| formula | space group | method | remark | E_form [eV atom⁻¹] |
|---|---|---|---|---|
| tetragonal NaCl2 | #139 | DFT-PBEsol | - | -1.23 |
| orthorhombic Y2Mn2FeCoGe4 | #21 | optB88-vdW | doubtful: it includes the strain energy of another functional's geometry | -0.49 |
| hexagonal Mo3As2P | #190 | PET-OMat-S (machine-learned potential) | - | -0.35 |
| orthorhombic Hf2TaN | #65 | DFT-PBEsol | - | -0.83 |
| Rb3AuC4N4 | R3c | PET-OMat-S (machine-learned potential) | - | -0.23 |
| tetragonal Mg3SnS4 | #123 | DFT (LDA) | - | -1.37 |
| Ti2Mn3Fe | R-3m | DFT (r2SCAN) | doubtful | -0.13 |
| rhombohedral Nb4Se7S | #160 | r2SCAN+D3(BJ) | - | -1.03 |
| rhombohedral Li2AgInCl6 | #146 | DFT (LDA) | doubtful: it includes the strain energy of another functional's geometry | -1.42 |
| tetragonal KAuH3 | #139 | WC | doubtful: it includes the strain energy of another functional's geometry | -0.20 |
| rhombohedral SrMnF6 | #166 | DFT-PBEsol | - | -3.01 |
| monoclinic BaSrLaHfO6 | #8 | DFT-PBEsol | - | -3.02 |
| rhombohedral Zn2SnSiO6 | #146 | RPA@r2SCAN | - | -2.10 |
| tetragonal SrNb2Si2C | #123 | hybrid DFT (HSE06) | - | -0.47 |
| Ti4NiPd | Cmmm | OFR2 | - | -0.36 |
| VNb2Mn3 | P4/mmm | hybrid DFT (HSE06) | - | 0.54 |